Simulation summary

NaBa₃NbO₆ (space group R3̄c) (600 K) was studied in DFT-r2SCAN, where its frequency ω at which the normalized cumulative κ_L reaches 50% equals 45 cm^-1 and its frequency ω at which the normalized cumulative κ_L reaches 90% equals 153 cm^-1.